Calculated properties

Formula  Symmetry  Functional  Result
Sr$_{3}$Y$_{2}$UN$_{6}$  C2/m  DFT-HSE06  calculated direct band gap 2.42 eV; calculated band gap in the presence of spin-orbit coupling 2.27 eV; calculated E$_{g}$^dir (with SOC) 2.27 eV
AuGa2  Fm-3m  DFT-r2SCAN  E$_{f}$ -0.23 eV atom⁻¹